DFT results

- Mo4Sb (P4/nmm): DFT-r2SCAN ΔH$_f$ 0.04 eV/atom
- LiBiO$_3$ (C2/m): DFT-r2SCAN ΔH$_f$ -1.31 eV/atom
- Ca$_4$Rh$_3$H$_{12}$ (Im$\bar{3}$m): r2SCAN+rVV10 ΔH$_f$ -0.68 eV/atom
- ordered BSe$_{0.5}$S$_{0.5}$ (R3m): rev-vdW-DF2 ΔH$_f$ -0.28 eV/atom
- Ba$_3$Mg$_6$Bi$_5$Sb (P31m): DFT-HSE06 ΔH$_f$ -0.80 eV/atom
- SnSiS4 (C2/m): r2SCAN+rVV10 ΔH$_f$ -0.59 eV/atom
- LaIr$_3$B$_2$ (P6/mmm): DFT-r2SCAN ΔH$_f$ -0.71 eV/atom
- BaV$_2$O$_6$ (P$\bar{3}$1m): r2SCAN+rVV10 ΔH$_f$ -2.79 eV/atom; vs experiment: BaV2O6 (C222): formation enthalpy -2282 kJ/mol (298 K)
- Pd3Tl2S2 (R-3m): r2SCAN+rVV10 ΔH$_f$ -0.42 eV/atom
- HfNbS (P4/nmm): r2SCAN+rVV10 ΔH$_f$ -1.10 eV/atom
- Y$_2$PI$_2$ (R$\bar{3}$m): rev-vdW-DF2 ΔH$_f$ -1.61 eV/atom
- LiSr2Cu3Se4 (Pmc21): r2SCAN+rVV10 ΔH$_f$ -1.21 eV/atom
- K2CeO3 (C2/m): DFT-r2SCAN ΔH$_f$ -2.64 eV/atom
- Pr$_2$ScPt$_2$ (C2/m): DFT-r2SCAN ΔH$_f$ -1.07 eV/atom
- Rh$_8$Sn$_{13}$Te$_{12}$ (R$\bar{3}$): r2SCAN+rVV10 ΔH$_f$ -0.47 eV/atom
- Rh$_2$CuGa (Fm$\bar{3}$m): DFT-r2SCAN ΔH$_f$ -0.41 eV/atom